Calculated properties

CCH(O)CH2CH2CCHCH2CH2 ring adsorbed on Ru(0001)
functional: r2SCAN+rVV10//rev-vdW-DF2
remark: the same calculation in rev-vdW-DF2 missed its lab check
formation energy (against H2O(g), CH4(g) and H2(g)): 7.55 eV

Si(CH3)3 adsorbed on Mo(110)
functional: RPBE//rev-vdW-DF2
remark: the same calculation in rev-vdW-DF2 missed its lab check
formation energy (against CH4(g), SiH4(g) and H2(g)): 0.89 eV